Simulation summary

formula; symmetry; functional; remark; mixing energy relative to SnSi3O8 and SnHf3O8 in the C2/m structure [meV/atom]
SnHfSi2O8; P-1; RPBE; doubtful: it includes the strain energy of another functional's geometry; 48.02